- Nb₂Se(001) (#129): vdW-DF-cx surface energy 0.28 J/m2
- RbHf2TaN4 (P-6m2): r2SCAN+rVV10 formation energy -1.54 eV/atom
- BaFe3CuAs3 (Pccm): r²SCAN volume 18.8 Å³/atom
- KW₅ReAsTe₇ (#1): r²SCAN volume 25.9 Å³/atom
- CaAcAlHfO₆ (#4): r²SCAN density 7.71 g/cm³, cohesive energy 6.85 eV/atom
- Lu2Zr5O13 (I-4m2): r2SCAN+rVV10 volume 11.9 Å³/atom
- Ca₂FeO₃I (#129): r2SCAN+rVV10 exfoliation energy 17.1 meV/Å², exfoliation energy without the dispersion term 3.1 meV/Å²
- Ca₂Th₅N₆Cl₂F₄ (#166): r2SCAN+rVV10 calculated band gap 1.98 eV
- Y₃AuO₆ (#12): r²SCAN volume 14.3 Å³/atom
- LaAg2In (Fm-3m), neutral In vacancy, In-rich: r²SCAN formation energy 2.46 eV
- Ta₂Ru₃ (#139): r²SCAN bulk modulus 253 GPa
- Rb₄Li₃CuSe₂S₂ (#115): rev-vdW-DF2 density 3.71 g/cm³, energy above competing phases 37 meV/atom
- La2WO6 (P-62c): r2SCAN+U formation energy -3.26 eV/atom [observed: La2WO6 (phase not stated): formation enthalpy = -2807 kJ/mol]
- NaReO₃ (#221): GGA-PBEsol formation energy -1.77 eV/atom
- Au5Bi2Sb4 (C2/c), (021) surface: r2SCAN+D4 work function 4.46 eV
- ordered BeSe₀.₅S₀.₅ (#122): HSE06+D3 calculated band gap 3.58 eV